DFT results

ωB97M-V//r2SCAN+rVV10 with a CCSD(T) cluster correction gives the reaction GeH4(g) + H* → GeH3* + H2(g) (exchange with a surface group; the molecule's Ge atom gives one of its own H atoms to the leaving group, and takes the surface's) at a surface Si atom on hydrogen-covered silicon (001)-2×1 surface with its in-plane lattice parameter changed by −1.5% (2.29 nm² supercell) (remark: not checked against measurements; a lower path may exist) an activation energy with respect to the adsorbed reactant of 2.24 eV, an E_TS − E(separated reactants) of 2.00 eV, an E_a,rev (from adsorbed products) of 2.34 eV and an energetic span of the reaction path, desorption included (largest rise from any state to a later one) of 2.24 eV.